1. orthorhombic ordered Hf₀.₂₅Zr₀.₇₅Se₂ (Cmmm, no. 65): DFT-r2SCAN volume 23.6 Å³ per atom
2. rock-salt palladium hydride: WC density of states within about 0.2 eV of the Fermi level 0.235 states/eV per atom, mean Fermi velocity 7.700 10⁵ m/s
3. cubic lithium bromide (Fm3̄m, no. 225), keeping the LiCl lattice: GLLB-SC hole mass (harmonic mean over directions) 0.799 m_e
4. tetragonal Sr₂NbTiO₆ (P4/mmm, no. 123), under biaxial strain of +3% in the (110) plane: rev-vdW-DF2 computed band gap 0.00 eV